Crystal, Space group, Case, Method, Result
trigonal CrHf2N3, P-3m1, "+4.5% biaxial strain in the (0001) plane, other dimensions held", DFT-PBE, electronic DOS in a window of about ±0.2 eV centered on the Fermi energy 0.436 states/eV per atom; maximum site-projected spin moment 2.092 Bohr magnetons; E(ε) − E(0) 76.64 meV atom⁻¹; average in-plane stress (tensile positive) 22.76 GPa
cubic Ni3Ti, Pm-3m, on the lattice of FeNi3, EAM (force field), lowest optical-branch frequency at the BZ center (negative for an imaginary mode) 213.7 cm-1